Ta3CuAl2C in Fd-3m | r²SCAN | reflectance at a wavelength of 450 nm 42 % | reflectance at a wavelength of 550 nm 51 % | reflectance at a wavelength of 633 nm 52 % | reflectance at a wavelength of 650 nm 55 %
ordered Mg$_{2.5}$Zn$_{0.5}$N$_{2}$ in Pmmn, No. 59 | r²SCAN | electron effective mass along b 0.17 m0 | electron effective mass along c 0.20 m0 | conduction-band effective mass along a 0.21 m0